{"compound": "hexagonal WSi2", "space_group": "P6_222", "method": "DFT-r2SCAN", "incompressibility [GPa]": 238, "experimental value": "WSi2 (I4/mmm): bulk modulus = 222 GPa"}
{"compound": "La3 Sb1 Si1", "space_group": "Pnma", "method": "r2SCAN+rVV10", "incompressibility [GPa]": 54}
{"compound": "Ni4 Y1 Zn8", "space_group": "I4/mmm", "method": "DFT-r2SCAN", "incompressibility [GPa]": 126}
{"compound": "Cu2 S1 Se3 Si1 Zn1", "space_group": "Cm", "method": "DFT-r2SCAN", "incompressibility [GPa]": 76}
{"compound": "Cu2CdSnSe3S", "space_group": "Cm", "method": "r2SCAN+rVV10", "incompressibility [GPa]": 66}
{"compound": "SnP3", "space_group": "R-3m", "method": "r2SCAN+rVV10", "incompressibility [GPa]": 52}
{"compound": "Hf2CoIn", "space_group": "C2/m", "method": "DFT-r2SCAN", "incompressibility [GPa]": 113}
{"compound": "O12 V2 Y5", "space_group": "P-1", "method": "r2SCAN+U", "incompressibility [GPa]": 159}
{"compound": "Mo8 W1", "space_group": "I4/mmm", "method": "DFT-r2SCAN", "incompressibility [GPa]": 279}
{"compound": "As1 Te5 Zr4", "space_group": "C2/m", "method": "r2SCAN+rVV10", "incompressibility [GPa]": 57}
{"compound": "LaMnSbO6", "space_group": "P312", "method": "DFT-r2SCAN", "incompressibility [GPa]": 152}
{"compound": "Cl1 Mg2 N1", "space_group": "R-3m", "method": "DFT-r2SCAN", "incompressibility [GPa]": 89}